Task: estimate the r²SCAN result for a (001) film of CaPtH4 (~10 Å thick, indexed on the ordered crystal's axes).
Answer: valence band maximum below the vacuum level 6.26 eV

Q: What does rev-vdW-DF2 give for the orthorhombic NiGe (100) surface (10.6 Å thin film)?
A: The E_vac − E_F is 4.84 eV.

Q: What does r²SCAN give for CsRb3Sc4S8 (R3m) (remark: doubtful)?
A: The hole effective mass m_h* harmonically averaged over directions is 0.592 mₑ.

Task: estimate the GGA-PBEsol result for orthorhombic Li2CuAs (Cmcm).
Answer: Debye temperature from elastic constants 361.1 K and max. Γ phonon freq. (computed cell) 404.3 cm⁻¹